Simulation summary

Task: estimate the PBEsol on HSE06 geometries result for a H–N defect pair (H_i–N_O) in ZnO (charge +1, spin 1/2, about Cs symmetry, nucleus: Zn with 3 O at 1.89 to 1.91 Å, 1 H at 2.17 Å and 1 N at 2.30 Å, 2.3 Å from the atom with the most spin).
Answer: C_Q(⁶⁷Zn) 46.8 MHz and site spin magnetisation (Voronoi-cell integration) 0.036 electrons

Task: estimate the DD-PBE0 on HSE06 geometries result for Mg on Zn's site next to interstitial O in InGaZnO4 (space group P2/m) (Ga and Zn ordered in rows, charge +1, spin 1/2, about Cs symmetry, nucleus: Zn with 4 O at 1.98 to 2.00 Å, 3.08 Å from the atom with the most spin, mean of 2 alike).
Answer: C_Q(⁶⁷Zn) 5.67 MHz and site spin magnetisation (Voronoi-cell integration) -0.001 electrons

Task: estimate the r2SCAN on HSE06 geometries result for a Fe–Zn defect pair (Fe_i–Zn_Si) in Si (charge -1, spin 3/2, about C3v symmetry, nucleus: Zn with 4 Si at 2.29 to 2.42 Å and 1 Fe at 2.46 Å, part of the defect, 2.46 Å from the atom with the most spin).
Answer: C_Q(⁶⁷Zn) -23.1 MHz and site spin magnetisation (Voronoi-cell integration) 0.058 electrons